DFT results

Calculations on TlV3O6(SeO3)2 (P63) with r²SCAN shifted to the HSE06 gap yield a n(0) of 2.16, a high-frequency dielectric constant of 4.69, an index of refraction at 589 nm of 2.25, a static electronic birefringence of 0.269, a birefringence Δn at 589 nm of 0.301 and a V_d of 18.
With r²SCAN+rVV10 shifted to the HSE06 gap, we obtain for CdBr (C2/m) a n(0) of 2.27, a high-frequency dielectric constant of 5.17, an index of refraction at 589 nm of 2.44, a static electronic birefringence of 0.277, a birefringence Δn at 589 nm of 0.406 and a V_d of 8.9.
With r²SCAN+rVV10 shifted to the HSE06 gap, we obtain for Na3RuCl7 (Cm) a n(0) of 1.83, a high-frequency dielectric constant of 3.35, an index of refraction at 589 nm of 1.77, a static electronic birefringence of 0.084, a birefringence Δn at 589 nm of 0.274 and an absorption threshold for vertical transitions at α = 1 μm⁻¹ of 1.90 eV.
Calculations on Y3CuSnSe7 (P63) with r²SCAN shifted to the HSE06 gap yield a n(0) of 2.81, a high-frequency dielectric constant of 7.90, an index of refraction at 589 nm of 3.19, a static electronic birefringence of 0.000, a birefringence Δn at 589 nm of 0.077 and an absorption threshold for vertical transitions at α = 1 μm⁻¹ of 2.20 eV.
Calculations on Pr2Cu2O2TeSe (P4mm) with r²SCAN shifted to the HSE06 gap yield a n(0) of 2.69, a high-frequency dielectric constant of 7.23, an index of refraction at 589 nm of 2.93, a static electronic birefringence of 0.097, a birefringence Δn at 589 nm of 0.158 and an absorption threshold for vertical transitions at α = 1 μm⁻¹ of 2.57 eV.
With r²SCAN shifted to the HSE06 gap, we obtain for SrTmNpO6 (P-31c) a n(0) of 1.99, a high-frequency dielectric constant of 3.95, an index of refraction at 589 nm of 2.05, a static electronic birefringence of 0.147, a birefringence Δn at 589 nm of 0.163 and a V_d of 20.
With r²SCAN+rVV10 shifted to the HSE06 gap, we obtain for C6H8N2NiO4S (Cmcm) a n(0) of 1.82, a high-frequency dielectric constant of 3.32, an index of refraction at 589 nm of 1.87, a static electronic birefringence of 0.208, a birefringence Δn at 589 nm of 0.261 and a V_d of 22.
With r²SCAN+rVV10 shifted to the HSE06 gap, we obtain for Tl2OsBr2Cl4 (C2/m) a n(0) of 2.27, a high-frequency dielectric constant of 5.14, an index of refraction at 589 nm of 2.38, a static electronic birefringence of 0.107, a birefringence Δn at 589 nm of 0.152 and an absorption threshold for vertical transitions at α = 1 μm⁻¹ of 1.46 eV.
With r²SCAN+U shifted to the HSE06 gap, we obtain for Ni2InGeO6 (P1) a n(0) of 2.34, a high-frequency dielectric constant of 5.47, an index of refraction at 589 nm of 3.03, a static electronic birefringence of 0.419, a birefringence Δn at 589 nm of 1.222 and an absorption threshold for vertical transitions at α = 1 μm⁻¹ of 2.12 eV.
Calculations on Na2InGaF6 (R3) with r²SCAN shifted to the HSE06 gap yield a n(0) of 1.59, a high-frequency dielectric constant of 2.52, an index of refraction at 589 nm of 1.62, a static electronic birefringence of 0.010, a birefringence Δn at 589 nm of 0.019 and a V_d of 22.
With r²SCAN+rVV10 shifted to the HSE06 gap, we obtain for MoSeS (molybdenum sulfide selenide) (P-6m2) a n(0) of 3.58, a high-frequency dielectric constant of 12.8, an index of refraction at 589 nm of 4.63, a static electronic birefringence of 0.791, a birefringence Δn at 589 nm of 1.760 and an absorption threshold for vertical transitions at α = 1 μm⁻¹ of 1.83 eV.
Calculations on Ba2Hf3S8 (C2/m) with r²SCAN+rVV10 shifted to the HSE06 gap yield a n(0) of 2.42, a high-frequency dielectric constant of 5.84, an index of refraction at 589 nm of 2.60, a static electronic birefringence of 0.093, a birefringence Δn at 589 nm of 0.155 and an absorption threshold for vertical transitions at α = 1 μm⁻¹ of 2.80 eV.
Calculations on Ra2EuNbO6 (Fm-3m) with r²SCAN shifted to the HSE06 gap yield a n(0) of 1.99, a high-frequency dielectric constant of 3.95, an index of refraction at 589 nm of 2.02, a V_d of 37, an absorption threshold for vertical transitions at α = 1 μm⁻¹ of 3.64 eV and a calculated excess of the optical onset over the energy gap of 0.04 eV.
Calculations on Ba4PSe2Cl (P2/m) with r²SCAN+rVV10 shifted to the HSE06 gap yield a n(0) of 2.33, a high-frequency dielectric constant of 5.45, an index of refraction at 589 nm of 2.49, a static electronic birefringence of 0.064, a birefringence Δn at 589 nm of 0.237 and an absorption threshold for vertical transitions at α = 1 μm⁻¹ of 1.41 eV.
Calculations on NaGd2OsO6 (P21/c) with r²SCAN shifted to the HSE06 gap yield a n(0) of 2.15, a high-frequency dielectric constant of 4.64, an index of refraction at 589 nm of 2.24, a static electronic birefringence of 0.055, a birefringence Δn at 589 nm of 0.052 and an absorption threshold for vertical transitions at α = 1 μm⁻¹ of 2.74 eV.
Calculations on La2CoPdO6 (R-3) with r²SCAN+U shifted to the HSE06 gap yield a n(0) of 2.65, a high-frequency dielectric constant of 7.04, an index of refraction at 589 nm of 3.05, a static electronic birefringence of 0.071, a birefringence Δn at 589 nm of 0.062 and an absorption threshold for vertical transitions at α = 1 μm⁻¹ of 2.51 eV.